Computed values

Task: estimate the rSCAN result for Fe3In (Pm-3m).
Answer: N(E) within ~0.2 eV of E_F 0.574 states/eV per atom, Fermi velocity averaged over the Fermi surface 3.879 10⁵ m/s, spin polarization P close to the Fermi level -36.92 % and highest spin moment of any atom 2.694 μB

Q: What does PBEsol give for FeIrCdPb (P4mm)?
A: The N(E) within ~0.2 eV of E_F is 0.942 states/eV per atom, the Fermi velocity averaged over the Fermi surface is 2.347 10⁵ m/s, the spin polarization P close to the Fermi level is -48.86 % and the highest spin moment of any atom is 2.600 μB.

Task: estimate the LAK result for high-temperature tetragonal lanthanum copper oxide.
Answer: N(E) within ~0.2 eV of E_F 0.141 states/eV per atom

Q: What does PBE give for Fe3CoB4 (Pm) (+3% strain applied along the [010] axis)?
A: The N(E) within ~0.2 eV of E_F is 0.738 states/eV per atom, the spin polarization P close to the Fermi level is -74.35 %, the highest spin moment of any atom is 1.250 μB, the strain energy is 5.808 meV/atom and the stress along the uniaxial loading direction (positive for tension) is 7.498 GPa.

Q: What does r2SCAN give for C40 NbSi2 (P6422) (+3% uniaxial strain along [1-100])?
A: The N(E) within ~0.2 eV of E_F is 0.350 states/eV per atom.

Task: estimate the PBE+D3(BJ) result for HgPBr (Cm).
Answer: N(E) within ~0.2 eV of E_F 0.117 states/eV per atom

Q: What does PBE+D3 give for LiTl3Ga3Bi (P4mm) (remark: doubtful)?
A: The N(E) within ~0.2 eV of E_F is 0.261 states/eV per atom.

Q: What does PBE give for osbornite (titanium(III) nitride)?
A: The N(E) within ~0.2 eV of E_F is 0.406 states/eV per atom and the Fermi velocity averaged over the Fermi surface is 7.270 10⁵ m/s.

Task: estimate the LAK result for Zn4VN4 (P-43m).
Answer: N(E) within ~0.2 eV of E_F 0.223 states/eV per atom, spin polarization P close to the Fermi level 100 % and highest spin moment of any atom 1.076 μB

Task: estimate the PBEsol result for HfZr (P-6m2).
Answer: N(E) within ~0.2 eV of E_F 0.902 states/eV per atom and Fermi velocity averaged over the Fermi surface 3.056 10⁵ m/s

Task: estimate the PBEsol result for InAlTe2 (R-3m).
Answer: N(E) within ~0.2 eV of E_F 0.242 states/eV per atom and Fermi velocity averaged over the Fermi surface 6.990 10⁵ m/s

Q: What does PBEsol give for InGaNSb (Pmn21)?
A: The N(E) within ~0.2 eV of E_F is 0.271 states/eV per atom.

Task: estimate the LDA result for Hf2S3Se (P3m1) (remark: doubtful).
Answer: N(E) within ~0.2 eV of E_F 0.151 states/eV per atom

Q: What does r2SCAN give for Pd2InP (Pmn21)?
A: The N(E) within ~0.2 eV of E_F is 0.259 states/eV per atom.

Task: estimate the MS2 result for Pd2InAl3 (Fmm2).
Answer: N(E) within ~0.2 eV of E_F 0.398 states/eV per atom

Q: What does LDA give for AgAu2Sn (Pmm2) (+1.2% uniaxial strain along [010])?
A: The N(E) within ~0.2 eV of E_F is 0.300 states/eV per atom.

Task: estimate the r2SCAN result for AsTe (Fm-3m) ((111) biaxial strain, ε_∥ = +1%, ε_⊥ = 0) (remark: doubtful).
Answer: N(E) within ~0.2 eV of E_F 0.506 states/eV per atom and Fermi velocity averaged over the Fermi surface 15.19 10⁵ m/s

Q: What does PBEsol give for HfNbSiGe (Pmm2) (on the lattice of TiNbSiGe)?
A: The N(E) within ~0.2 eV of E_F is 0.450 states/eV per atom.

Task: estimate the r2SCAN result for platinum digermanide (Pnnm).
Answer: N(E) within ~0.2 eV of E_F 0.352 states/eV per atom

Task: estimate the PBEsol result for L12 ScGa3 (Pm-3m).
Answer: N(E) within ~0.2 eV of E_F 0.411 states/eV per atom

Task: estimate the LDA result for VTaSi2 (Pmmm) (at 5 GPa).
Answer: N(E) within ~0.2 eV of E_F 0.581 states/eV per atom

Task: estimate the PW91 result for TiRuPb (P-62m) (under an applied pressure of 2 GPa).
Answer: N(E) within ~0.2 eV of E_F 0.652 states/eV per atom

Q: What does r2SCAN give for SiSI2 (C2/m) (+1.5% strain applied along the [010] axis)?
A: The N(E) within ~0.2 eV of E_F is 0.452 states/eV per atom.

Q: What does GFN1-xTB (tight binding) give for a sheet of NbSSe (both in-plane lattice constants changed by -0.75%)?
A: The N(E) within ~0.2 eV of E_F is 1.518 states/eV per atom, the strain energy is 0.551 meV/atom and the average in-plane stress σ_2D (+ tensile, − compressive) is -0.530 N/m.

Q: What does LAK give for PtPdNi2 (C2/m)?
A: The N(E) within ~0.2 eV of E_F is 0.418 states/eV per atom, the Fermi velocity averaged over the Fermi surface is 6.064 10⁵ m/s, the spin polarization P close to the Fermi level is -30.92 % and the highest spin moment of any atom is 1.056 μB.

Task: estimate the WC result for TaCo2Al (P4/mmm).
Answer: N(E) within ~0.2 eV of E_F 0.721 states/eV per atom and Fermi velocity averaged over the Fermi surface 3.738 10⁵ m/s

Task: estimate the LDA result for hcp elemental cadmium (P63/mmc) (under an applied pressure of 6 GPa).
Answer: N(E) within ~0.2 eV of E_F 0.187 states/eV per atom and Fermi velocity averaged over the Fermi surface 14.69 10⁵ m/s

Task: estimate the WC result for TaNb2CN2 (P-6m2).
Answer: N(E) within ~0.2 eV of E_F 0.397 states/eV per atom

Task: estimate the PBE result for NbMoSe2Te2 (P-6m2) (remark: doubtful: the average over energy may be far from the value at the Fermi level itself, and can even change the other way).
Answer: N(E) within ~0.2 eV of E_F 0.813 states/eV per atom

Q: What does PBE give for TaCrN2 (P-3m1)?
A: The N(E) within ~0.2 eV of E_F is 0.621 states/eV per atom, the Fermi velocity averaged over the Fermi surface is 2.853 10⁵ m/s, the spin polarization P close to the Fermi level is 9.32 % and the highest spin moment of any atom is 1.367 μB.

Q: What does PBE give for Ti2InC (P63/mmc) (+0.75% uniaxial strain along [11-20])?
A: The N(E) within ~0.2 eV of E_F is 0.309 states/eV per atom, the strain energy is 0.697 meV/atom and the stress along the uniaxial loading direction (positive for tension) is 1.956 GPa.

Q: What does PBE+D3(BJ) give for TaMoSSe3 (P3m1) (-1% isotropic strain within the (0001) plane)?
A: The N(E) within ~0.2 eV of E_F is 0.444 states/eV per atom, the strain energy is 3.008 meV/atom and the mean in-plane stress σ_∥ (positive = tensile) is -2.316 GPa.